harmonic transition-state theory on rev-vdW-DF2 gives the bond scission of adsorbed CH2CCHCH that gives CHCHCCH* and H* on rhodium (111) (remark: this method missed its lab check on barriers) a log10 of the forward rate constant in s⁻¹ (200 °C) of 8.3, a log10 of the forward rate constant in s⁻¹ (300 °C) of 9.1, a log10 of the forward rate constant in s⁻¹ (400 °C) of 9.7 and a log10 of the backward rate constant in s⁻¹ (300 °C, per site at unit coverages) of 7.7.
RPBE ΔSCF on r²SCAN+rVV10 geometries predicts that an N atom (in C2H6N; bonded to 2 C, and to 2 Ru of the surface) of reacted Ta(NMe2)5 (split into C8H24N4Ta (on Ru) and C2H6N (on Ru)) on clean Ru(0001) surface (0.99 nm⁻² coverage) (remark: its lab check passed, but had no case like this; other products may be lower) has a core-level N 1s binding energy (from the Fermi level, calibrated to one measured line) of 398.57 eV.
RPBE gives a 5-atom Au cluster on Pt(111) (lowest form found, unreacted with the surface) (remark: the same calculation in r2SCAN+rVV10 missed its lab check; a larger cell may hold a lower, longer shape) a binding energy per atom against isolated adatoms (positive if bound) of 0.11 eV, an energy to detach one atom as an isolated adatom of 0.23 eV, an energy per atom relative to the bulk metal of 0.03 eV, a binding energy per atom against free atoms (positive if bound) of 2.43 eV and an energy to split into adsorbed clusters of 3 and 2 atoms of 0.33 eV.
HSE06-D3(BJ)//r²SCAN+rVV10 gives the reaction H* + H* → H2(g) (recombinative desorption) at two bonded surface atoms (Al-H and N-H) on otherwise clean AlN(10-10) surface (surface supercell of 1.23 nm²) (remark: not checked against measurements) a reaction energy (to the separated products) of 1.82 eV, a reaction energy (to the adsorbed products, before desorption) of 1.50 eV and a desorption energy of the gaseous product of 0.31 eV.